First-principles data

With r2SCAN on HSE06 geometries, we obtain for substitutional osmium on the hafnium site in monoclinic hafnium(IV) oxide [P21/c, #14] (charge 0, spin 1, about C1 symmetry, nucleus: Hf with 7 O at 2.04 to 2.29 Å, 3.35 Å from the atom with the most spin, mean of 2 alike) a net spin on the atom (in its Voronoi cell) of 0.002 electrons.